DFT results

CsNaMoCl6 (P312), +2.4% biaxial strain in the (0001) plane, other dimensions held / GGA-PBEsol / DOS near E_F (about ±0.2 eV) 0.834 states/eV per atom / spin polarization near E_F 100 % / largest local spin magnetic moment μ_spin 1.432 μB / E(ε) − E(0) 3.282 meV/atom / ⟨σ_∥⟩ (tension positive) 0.601 GPa
Y2InCu3O6 (C2/m) / r2SCAN+D3(BJ)-ATM (remark: doubtful) / hole effective mass (harmonic mean over directions) 2.619 m0